Calculated properties

Formula & Space group & System & Functional & Remark & Result \\
\hline
Pd2Ag7 & P-62m, no. 189 & - & HSE06 & - & electronic DOS in a window of about ±0.4 eV centered on the Fermi energy 0.228 states/eV per atom \\
BaSi2 & P6/mmm, no. 191 & Cr replacing Si, 1/24 substitution & r²SCAN & - & electronic DOS in a window of about ±0.4 eV centered on the Fermi energy 0.458 states/eV per atom; spin polarization near EF -0.47 %; net spin magnetic moment per cell 3.96 μB; maximum local spin moment 3.902 μB \\
Ba2InReO6 & Fm-3m, no. 225 & Pd replacing In, 1/4 substitution & vdW-DF2 & - & electronic DOS in a window of about ±0.4 eV centered on the Fermi energy 0.289 states/eV per atom; spin polarization near EF 47.79 %; net spin magnetic moment per cell 5 μB; maximum local spin moment 1.616 μB \\
Sr6N2OF3 & C2/m & - & HSE06 & - & electronic DOS in a window of about ±0.4 eV centered on the Fermi energy 0.230 states/eV per atom \\
TiMoSeTe3 & P3m1 & neutral Se vacancy (site 1 of 2), 36-atom cell & rev-vdW-DF2 & - & electronic DOS in a window of about ±0.4 eV centered on the Fermi energy 0.650 states/eV per atom \\
Sc5Pd2As & Fmmm, no. 69 & neutral Pd antisite on the Sc site (11-fold site), calculated in a cell of 32 atoms & HSE06 & - & electronic DOS in a window of about ±0.4 eV centered on the Fermi energy 0.576 states/eV per atom \\
MnRh5Cu2 & I4/mmm, no. 139 & - & r²SCAN+rVV10 & - & electronic DOS in a window of about ±0.4 eV centered on the Fermi energy 1.068 states/eV per atom; spin polarization near EF 29.63 %; maximum local spin moment 3.654 μB \\
SnGe7 & C2/m, no. 12 & - & GFN1-xTB (tight binding) & - & electronic DOS in a window of about ±0.4 eV centered on the Fermi energy 0.067 states/eV per atom \\
Nb2RhAl3 & P63/mmc & neutral Nb-on-Rh antisite, 36-atom cell & r²SCAN+SOC & - & electronic DOS in a window of about ±0.4 eV centered on the Fermi energy 0.585 states/eV per atom \\
Y8Te & P-62m, no. 189 & neutral vacancy on the Y sublattice (13-fold site), calculated in a cell of 27 atoms & r²SCAN+D3(BJ)-ATM+SOC & - & electronic DOS in a window of about ±0.4 eV centered on the Fermi energy 1.180 states/eV per atom \\
GeSiC3 & Cm, no. 8 & - & TM & - & electronic DOS in a window of about ±0.4 eV centered on the Fermi energy 0.091 states/eV per atom \\
SnGeSi3 & R-3m, no. 166 & - & GGA-PBEsol & doubtful: it relaxed to a cell whose proportions differ from the given one's by over 8% & electronic DOS in a window of about ±0.4 eV centered on the Fermi energy 0.091 states/eV per atom \\
Y2HfP3 & I4/mmm & neutral Hf vacancy, 30-atom cell & HSE12s & - & electronic DOS in a window of about ±0.4 eV centered on the Fermi energy 0.122 states/eV per atom \\
NiCu3 & C2/m, no. 12 & neutral vacancy on the Cu sublattice (site 2 of 3), calculated in a cell of 32 atoms & LDA & doubtful: the average over energy may be far from the value at the Fermi level itself, and can even change the other way & electronic DOS in a window of about ±0.4 eV centered on the Fermi energy 0.583 states/eV per atom \\
FeCo4Ni7 & P-1, no. 2 & - & HSE03 & - & electronic DOS in a window of about ±0.4 eV centered on the Fermi energy 0.331 states/eV per atom; spin polarization near EF -31.18 %; maximum local spin moment 3.353 μB \\
Y4C5 & Pbam, no. 55 & La replacing Y (5-fold site), 1/16 substitution & r²SCAN & doubtful: the cells may differ in a second way, such as a distortion that only some of them made, so their differences needn't come from the stated change & electronic DOS in a window of about ±0.4 eV centered on the Fermi energy 0.316 states/eV per atom \\